DFT results

compound	symmetry	method	remark	result
RhPt8Ga6	R-3, no. 148	r²SCAN	-	electrons per atom (filled shells, Ga 4p) 2.2; band centre from the Fermi level (filled shells, Ga 4p) -4.92 eV
BaMnMoO6	P312, no. 149	r2SCAN+U	-	electrons per atom (filled shells, O 2p) 4.9; band centre from the valence band top (filled shells, O 2p) -2.38 eV
YIrSi2	Cmcm, no. 63	r²SCAN	-	mean Bader charge (Y) 1.76 e; mean Bader charge (Ir) -2.58 e; mean Bader charge (Si) 0.41 e
BaSb3	C2/m, no. 12	r2SCAN+rVV10	metallic, and in good metals electrons carry most of the heat	bulk over shear modulus 1.56; longitudinal sound speed 3.16 km/s; transverse sound speed 1.86 km/s; mean sound speed 2.06 km/s; Debye temperature 188 K; minimum lattice thermal conductivity 0.36 W/(m K)
Na2Ni2TiS4	C2/m, no. 12	HSE06	-	calculated least direct gap 1.23 eV
BaRh2Si	Pmmn, no. 59	r²SCAN	-	volume 21.0 Å³ per atom
Lu3NiGa5	P-62m, no. 189	r²SCAN	-	elastic constant (C11) 177 GPa; elastic constant (C12) 52.2 GPa; elastic constant (C13) 62.8 GPa; elastic constant (C33) 180 GPa; elastic constant (C44) 94.8 GPa
CrFe	P4/nmm, no. 129	r²SCAN	-	interband ε2 (0.5 eV) 43; interband ε2 (0.75 eV) 49; interband ε2 (1 eV) 41; interband ε2 (1.25 eV) 33; interband ε2 (1.5 eV) 31; interband ε2 (2 eV) 30